Simulation summary

an O vacancy near the interface of HfO2/SiO2 on Si(001), 0.5 Å into the amorphous SiO2 from interface 2, the first interface of SiO2 with HfO2, at a site bonded to 2 Hf + 1 Si
functional: HISS
remark: one site in one model; shallow levels aren't counted; the defect moves or rebonds away from this site
stable defect charge at E_F − E_V = 0, with E_V that of Si: 2 e
thermodynamically stable charge state for E_F at the Si CBM: 0.00 e